Simulation summary

Q: What does r2SCAN give for CaMgPt [Pnma]?
A: The ρ is 6.64 g/cm3, the energy relative to competing phases is -67 meV atom⁻¹, the cohesive energy E_c is 4.03 eV per atom and the total DOS at the Fermi energy is 0.34 per eV per atom.

Q: What does r2SCAN give for NiTi2S4 (nickel titanium sulfide) [#6]?
A: The ρ is 3.91 g/cm3, the cohesive energy E_c is 4.90 eV per atom and the total DOS at the Fermi energy is 0.262 per eV per atom.

Q: What does r2SCAN+U give for Mn16O31 (manganese oxide) [#38]?
A: The ρ is 5.09 g/cm3 and the energy relative to competing phases is 42 meV atom⁻¹.

Task: estimate the r2SCAN+U result for SrCoGe2O6 [#15].
Answer: ρ 5.11 g/cm3 and energy relative to competing phases -5 meV atom⁻¹

Q: What does r2SCAN give for Mn3FeGaS6 [P63]?
A: The ρ is 3.31 g/cm3, the energy relative to competing phases is 47 meV atom⁻¹ and the cohesive energy E_c is 4.05 eV per atom.

Task: estimate the r2SCAN result for LaCu5As3 (lanthanum copper arsenide) [#63].
Answer: ρ 7.66 g/cm3, energy relative to competing phases 25 meV atom⁻¹, cohesive energy E_c 3.97 eV per atom and total DOS at the Fermi energy 0.26 per eV per atom

Task: estimate the r2SCAN result for ScAlSi (scandium aluminum silicide) [#62].
Answer: ρ 3.26 g/cm3, energy relative to competing phases 32 meV atom⁻¹, cohesive energy E_c 4.68 eV per atom and total DOS at the Fermi energy 0.30 per eV per atom

Task: estimate the r2SCAN+rVV10 result for PbIF (lead fluoroiodide) [#139].
Answer: ρ 6.54 g/cm3, energy relative to competing phases 27 meV atom⁻¹ and cohesive energy E_c 3.47 eV per atom

Task: estimate the PBE result for K2MgH4 (potassium magnesium hydride) [#139].
Answer: ρ 1.59 g/cm3, energy relative to competing phases -13 meV atom⁻¹ and cohesive energy E_c 2.01 eV per atom

Q: What does r2SCAN+rVV10 give for CdPtCl6 (cadmium platinum chloride) [#146]?
A: The ρ is 4.38 g/cm3 and the cohesive energy E_c is 2.90 eV per atom.

Q: What does r2SCAN+rVV10 give for Cs2CuF4 [Cmce]?
A: The ρ is 5.11 g/cm3, the energy relative to competing phases is -42 meV atom⁻¹ and the cohesive energy E_c is 3.92 eV per atom.

Q: What does r2SCAN+rVV10 give for intermetallic Rb2Pt [#194]?
A: The ρ is 6.28 g/cm3 and the cohesive energy E_c is 2.56 eV per atom.

Task: estimate the r2SCAN result for AgHgBr3 [Cc].
Answer: ρ 5.75 g/cm3, energy relative to competing phases 32 meV atom⁻¹ and cohesive energy E_c 1.96 eV per atom

Q: What does r2SCAN+rVV10 give for RbP2ON3 [#4]?
A: The ρ is 3.36 g/cm3, the energy relative to competing phases is 8 meV atom⁻¹ and the cohesive energy E_c is 4.77 eV per atom.

Task: estimate the r2SCAN+rVV10 result for ordered Cs0.5Li0.5MnSb [#99].
Answer: ρ 4.56 g/cm3 and cohesive energy E_c 2.97 eV per atom

Q: What does r2SCAN give for Cs3Cu2O5 (cesium copper oxide) [#12]?
A: The ρ is 4.25 g/cm3 and the cohesive energy E_c is 3.47 eV per atom.